crystal	case	functional	remark	result
the 180° domain wall on (100) in polar orthorhombic (Pca21) HfO2	with the tetragonal pattern kept and the polar layers shifted by half a cell, strained across the polar axis by 0% along a and -3% along b	r2SCAN meta-GGA	not checked against measurements; the cell's two walls differ	wall energy 513.2 mJ/m²
the 180° domain wall on (010) in polar orthorhombic (Pca21) ZrO2	with the tetragonal pattern kept and the polar layers shifted by half a cell, at -3% biaxial strain across the polar axis	r2SCAN meta-GGA	not checked against measurements	wall energy 322.8 mJ/m²; wall-migration barrier for the entire wall advancing one step, each O staying in its own cation tetrahedron 24.1 mJ/m²; polarization change across the domain wall, O staying in its cation tetrahedron 125.6 μC/cm²
the 180° domain wall on (100) in polar orthorhombic (Pca21) Hf0.5Zr0.5O2	with the tetragonal pattern reversed and the polar layers shifted by half a cell, cations ordered in planes that alternate along c	GGA-PBEsol	not checked against measurements	wall energy 757.7 mJ/m²; wall-migration barrier for the entire wall advancing one step, each O staying in its own cation tetrahedron 274.6 mJ/m²; polarization change across the domain wall, O staying in its cation tetrahedron 108.8 μC/cm²
the 180° domain wall on (31-40) in wurtzite GaN	an IDB* with a kink every 3½ cells, whose step moves those kinks, at +1% biaxial strain across the polar axis	r2SCAN meta-GGA	not checked against measurements	wall energy 337.8 mJ/m²; Peierls energy barrier for one-step translation of the whole domain wall 141.7 mJ/m²; polarization change across the domain wall 259.6 μC/cm²